Computed values

Within r²SCAN, ordered Mg₀.₇₅Cd₀.₂₅Te in P-43m is found to have a maximum zone-centre phonon frequency ω_max of the modelled cell of 269.1 1/cm and an energy relative to the composition-weighted average of CdTe and MgTe in their F-43m forms of 1.368 meV per atom. LaLiMgPd₂ in I-4m2 (under uniaxial strain of +1.6% in the [100] direction, other dimensions fixed) was studied in r²SCAN (remark: without LO-TO splitting), where its highest optical phonon frequency at Γ equals 371 1/cm. Within r²SCAN, ordered Li₂S₀.₅Se₀.₅ in R-3m is found to have a calculated lowest direct bandgap of 4.091 eV. Within PBEsol, NNaO₂ in C2 is found to have an average nearest-neighbor distance at the 8-coordinate Na site of 2.553 angstrom. NbRh3 in Pm-3m (-1.5% biaxial strain in the (110) plane) was studied in r²SCAN, where its theoretical density equals 11.77 g/cm³, its mean distance to the closest neighbouring atom equals 2.693 angstrom, its minimum first-shell coordination distance d_min of Rh equals 2.693 angstrom, its longest Rh bond length in the first coordination shell equals 2.761 angstrom and its out-of-plane strain ε⊥ for the (110) orientation equals 0.998 %. PbSi5 in C2/m was studied in HSE06, where its atomic volume equals 23 Å3/atom. Within r²SCAN, Mn2SnSe4 in Cmmm is found to have an atomic volume of 23 Å3/atom. O₄RuTa in Cmmm was studied in PBEsol, where its magnetic moment per atom equals 0.0 μB/atom. Within PET-OMat-S (machine-learned potential), Pd2AgGa in I4/mmm is found to have an atomic volume of 16 Å3/atom. Within PBEsol+D3(BJ), HgMgSeTe in R3m is found to have a CBM effective mass of 0.05 m_e. Within HSE06, Ag₂Br₆Pd in P-31m is found to have a calculated bandgap of 0.6 eV. Within optB86b-vdW, AlNi₂Y in P4/mmm (constrained to the ScNi₂Al lattice) is found to have a N(E) within ~0.2 eV of EF of 0.564 states/eV per atom and a Fermi velocity averaged over the Fermi surface of 4.918 10⁵ m/s. CaHfIr in P4/nmm was studied in PET-OMat-S (machine-learned potential), where its frequency of the lowest Γ-point optical mode (negative values denote imaginary frequencies) equals 81.46 1/cm. Within vdW-DF2, Hf₃SSe₄Te in P3m1 ([11-20] axis strained uniaxially by -0.5%) is found to have a N(E) within ~0.2 eV of EF of 0.183 states/eV per atom. ScI3 in R-3 (+1.5% biaxial strain in the (0001) plane) was studied in r2SCAN+D3(BJ), where its frequency of the lowest Γ-point optical mode (negative values denote imaginary frequencies) equals 43.43 1/cm. Within r²SCAN, As₂BaCuMg in I-4m2 is found to have a N(E) within ~0.2 eV of EF of 0.488 states/eV per atom, a direction-averaged ωp of 3.283 eV, a basal-plane Drude plasma energy ħω_p of 3.289 eV, a Drude ħω_p (c-axis component) of 3.270 eV, a direction-averaged ρλ of 21.28 10⁻¹⁶ Ω m² and a basal-plane ρλ of 20.52 10⁻¹⁶ Ω m². Within PBEsol, AsISr₂ in R-3m (under uniaxial strain of +3% in the [1-100] direction, other dimensions fixed) (remark: without LO-TO splitting) is found to have a highest optical phonon frequency at Γ of 149 1/cm. Within PBEsol, ordered SiS₀.₅Se₁.₅ in C2 is found to have an atomic volume of 25 Å3/atom. Within PBEsol, S₂SeTeZn₄ in Cm is found to have a directional harmonic mean hole mass ⟨1/mh*⟩⁻¹ of 0.280 m_e, a G_VRH of 28.67 GPa, a VRH Young's modulus of 74.94 GPa, a maximum zone-centre phonon frequency ω_max of the modelled cell of 301.1 1/cm, an energy relative to the composition-weighted average of Zn₄S₃Te and Zn₄Se₃Te in their Cm forms of 7.997 meV per atom and a Poisson's ratio νH in the Hill approximation of 0.307. AlAu₂Sr in R-3m was studied in r²SCAN, where its ΔHf equals -0.7 eV atom⁻¹. Cs2RbKH4 in Cmmm was studied in PBEsol, where its polycrystalline shear wave velocity equals 1.671 km/s and its Debye temperature derived from elastic moduli equals 181.4 K. Ti4Mo in I4/m was studied in PBEsol, where its atomic volume equals 16 Å3/atom. MgCu2SiS2Se2 in Fmm2 was studied in PBEsol, where its CBM effective mass equals 0.18 m_e. BBaO₃PSr₂ in P6₃mc was studied in evGW0@r2SCAN, where its calculated bandgap equals 3.7 eV. Within PET-MAD-S 1.6 (machine-learned potential), BeSeTe₃Zn₃ in Amm2 is found to have a frequency of the lowest Γ-point optical mode (negative values denote imaginary frequencies) of 48.51 1/cm, an average lattice thermal conductivity at 300 K of 14.78 W/m-K and an isotopically pure lattice thermal conductivity κ_pure at 300 K, averaged over x, y and z of 15.58 W/m-K. Within PET-MAD-S 1.6 (machine-learned potential), AgBa₂Cu₂ in R-3m is found to have an incompressibility of 19 GPa. Within r²SCAN, W3Ir in Pm-3n is found to have a ΔHf of 0.0 eV atom⁻¹. LiLa2AuO2Te2 in P-4m2 (-0.75% biaxial strain in the (001) plane) was studied in PBEsol, where its frequency of the lowest Γ-point optical mode (negative values denote imaginary frequencies) equals 40.50 1/cm. Within r2SCAN+rVV10, MgGeTe2 in P63mc is found to have a CBM effective mass of 0.30 m_e. Ge₂Nb in P6₂22 was studied in r²SCAN (remark: without LO-TO splitting), where its highest optical phonon frequency at Γ equals 261 1/cm. Within PBEsol, CuMo₂Rh in I4/mmm is found to have a direction-averaged ρλ of 6.692 10⁻¹⁶ Ω m², a basal-plane ρλ of 6.086 10⁻¹⁶ Ω m², a ρλ figure of merit for c-axis transport of 8.355 10⁻¹⁶ Ω m² and a Poisson's ratio νH in the Hill approximation of 0.378. Within HSE06, AlMn₂Si in I4mm is found to have an atomic volume of 13 Å3/atom.